When bowieite (rhodium(III) sulfide) is calculated with r2SCAN meta-GGA, the density is 6.37 g/cm³, the energy above competing phases is -22 meV/atom and the cohesive energy is 4.57 eV/atom. Experiment gives it a density of 6.4 g/cm³ (orthorhombic) and a cohesive energy of 4.61 eV per atom.